Computed values

[HSE06 hybrid DFT] Si vacancy near the interface of nitridated SiO2 with the polar faces of 4H-SiC, 5.8 Å into the 4H-SiC from interface 1, the Si face, (0001), of 4H-SiC against nitrided SiO2, at a site bonded to 4 C (remark: one site in one model; the defect moves or rebonds away from this site; includes a wider rearrangement of the stack; this method missed its lab check): optical transition level for charge +2 → +1 above E_V of 4H-SiC = 1.70 eV, Franck-Condon shift in the final state of the +2 → +1 charge transition = 0.35 eV, optical transition level for charge +1 → +2 above E_V of 4H-SiC = 0.99 eV, Franck-Condon shift in the final state of the +1 → +2 charge transition = 0.35 eV, mass-weighted displacement ΔQ between charge states +2 and +1 = 0.8 amu^½ Å